DFT results

| crystal | symmetry | system | method | frequency below which heat is carried in 100 nm grains (50%) [cm-1] | frequency below which heat is carried in 100 nm grains (90%) [cm-1] |
|---|---|---|---|---|---|
| CuRbS₃Th | No. 63 | 300 K | r2SCAN+rVV10 | 47 | 231 |
| BiMnVO5 | P-1 | at 600 K | r2SCAN+U | 45 | 341 |
| BaZnS2 | Pnma | at 300 K | r2SCAN+rVV10 | 73 | 203 |
| Dy₄FNa₅O₁₆Si₄ | No. 82 | 300 K | r²SCAN | 54 | 241 |
| Cu₂HgSe₄Si | No. 121 | 300 K | r²SCAN | 35 | 86 |
| pyrochlore Mn₂O₇Tl₂ | - | 300 K | r2SCAN+U | 88 | 435 |
| Cr₄Se₈Sr | No. 166 | 300 K | r2SCAN+rVV10 | 45 | 104 |
| Al₂HgS₄ | No. 227 | 300 K | r²SCAN | 133 | 242 |
| LiMoO₂ | No. 166 | 300 K | r2SCAN+U | 132 | 437 |
| PtTiO4 | I41md | at 600 K | r²SCAN | 90 | 210 |
| Ba₂CuHgO₄ | No. 123 | 300 K | r²SCAN | 77 | 281 |
| HHoO | No. 216 | 300 K | r²SCAN | 114 | 180 |